r²SCAN gives tetragonal FeNi6Ag (P4/mmm) a nearest-neighbour Fe–Ni distance of 2.46 Å, a nearest-neighbour spacing d(Ni–Ni) of 2.46 Å and a nearest-neighbour Ni–Ag distance of 2.53 Å.
r²SCAN+rVV10 predicts that triclinic C18H18Cl2F4N2Pd (P-1) has a nearest-neighbour H–C distance of 1.08 Å, a nearest-neighbour N–C distance of 1.29 Å, a nearest-neighbour C–F distance of 1.35 Å, a nearest-neighbour N–Pd distance of 2.03 Å and a nearest-neighbour Pd–Cl distance of 2.32 Å.
r²SCAN gives LaZrPd2 (P4/mmm) a nearest-neighbour Zr–Pd distance of 2.82 Å and a nearest-neighbour La–Pd distance of 3.30 Å.
r²SCAN gives monoclinic Ag2Au6Sn (C2/m) a nearest-neighbour Ag–Au distance of 2.85 Å, a nearest-neighbour spacing d(Au–Au) of 2.88 Å and a nearest-neighbour Au–Sn distance of 2.92 Å.
r²SCAN predicts that hexagonal Sc2HfAl6 (P6/mmm) has a nearest-neighbour spacing d(Al–Al) of 2.56 Å, a nearest-neighbour Hf–Al distance of 3.00 Å and a nearest-neighbour Sc–Al distance of 3.01 Å.
r²SCAN gives monoclinic La3YRu2 (C2/m) a nearest-neighbour La–Ru distance of 2.62 Å and a nearest-neighbour Y–Ru distance of 2.93 Å.
r²SCAN predicts that Sr2CuAuP2 (P-6m2) has a nearest-neighbour Au–P distance of 2.45 Å, a nearest-neighbour Cu–P distance of 2.45 Å and a nearest-neighbour Sr–Cu distance of 3.22 Å.
r²SCAN+rVV10 predicts that triclinic Tl3SbS4 (P-1) has a nearest-neighbour Sb–S distance of 2.34 Å and a nearest-neighbour Tl–S distance of 3.03 Å.
r²SCAN predicts that monoclinic K6H3ClF2 (C2/m) has a nearest-neighbour K–H distance of 2.69 Å, a nearest-neighbour K–F distance of 2.70 Å and a nearest-neighbour K–Cl distance of 2.98 Å.
r²SCAN predicts that trigonal Cs3NaW2O8 (P-3m1) has a nearest-neighbour W–O distance of 1.77 Å, a nearest-neighbour Na–O distance of 2.53 Å and a nearest-neighbour Cs–O distance of 2.90 Å.
r²SCAN predicts that cubic V6PdPt (Pm-3) has a nearest-neighbour spacing d(V–V) of 2.39 Å, a nearest-neighbour V–Pd distance of 2.68 Å and a nearest-neighbour V–Pt distance of 2.68 Å.
r²SCAN+rVV10 gives C17H14N2O (P-1) a nearest-neighbour C–H distance of 1.08 Å, a nearest-neighbour C–N distance of 1.16 Å, a nearest-neighbour C–O distance of 1.35 Å and a nearest-neighbour spacing d(C–C) of 1.38 Å.
r²SCAN gives CaMgSiO4 (Pnma) a nearest-neighbour Si–O distance of 1.62 Å, a nearest-neighbour Mg–O distance of 1.98 Å and a nearest-neighbour Ca–O distance of 2.27 Å.
r²SCAN gives cubic CoRhGaAl (F-43m) a nearest-neighbour Co–Al distance of 2.54 Å, a nearest-neighbour Co–Ga distance of 2.54 Å and a nearest-neighbour Rh–Ga distance of 2.54 Å.
r²SCAN gives monoclinic LiAc2BiO6 (P21/c) a nearest-neighbour Bi–O distance of 2.10 Å, a nearest-neighbour Li–O distance of 2.16 Å and a nearest-neighbour Ac–O distance of 2.51 Å.
r²SCAN gives monoclinic K3Ca2RhO6 (C2/m) a nearest-neighbour Rh–O distance of 1.96 Å, a nearest-neighbour Ca–O distance of 2.33 Å and a nearest-neighbour K–O distance of 2.63 Å.
r²SCAN predicts that monoclinic Fr2NaAsO4 (P21/m) has a nearest-neighbour As–O distance of 1.70 Å, a nearest-neighbour Na–O distance of 2.33 Å and a nearest-neighbour Fr–O distance of 3.09 Å.
r²SCAN+rVV10 gives orthorhombic RbGdBeS3 (Cmcm) a nearest-neighbour Be–S distance of 2.08 Å, a nearest-neighbour Gd–S distance of 2.72 Å and a nearest-neighbour Rb–S distance of 3.35 Å.
r²SCAN predicts that orthorhombic CoPd3 (Pmm2) has a nearest-neighbour Co–Pd distance of 2.68 Å and a nearest-neighbour spacing d(Pd–Pd) of 2.69 Å.
r²SCAN gives Ca2Zn6Al (P-3m1) a nearest-neighbour spacing d(Zn–Zn) of 2.56 Å, a nearest-neighbour Zn–Al distance of 2.69 Å and a nearest-neighbour Ca–Zn distance of 3.08 Å.
r²SCAN gives orthorhombic Cs4NaNp3O12 (Immm) a nearest-neighbour Np–O distance of 1.86 Å, a nearest-neighbour Na–O distance of 2.54 Å and a nearest-neighbour Cs–O distance of 3.13 Å.
r²SCAN predicts that trigonal Sc2MgZn3 (P-3m1) has a nearest-neighbour Sc–Zn distance of 2.82 Å and a nearest-neighbour Mg–Zn distance of 2.83 Å.
r²SCAN gives orthorhombic BaAuAl2 (Cmcm) a nearest-neighbour Au–Al distance of 2.60 Å and a nearest-neighbour Ba–Au distance of 3.44 Å.
r²SCAN gives trigonal Rb2LiCoH6 (P-3m1) a nearest-neighbour Co–H distance of 1.56 Å, a nearest-neighbour Li–H distance of 1.94 Å and a nearest-neighbour Rb–H distance of 2.93 Å.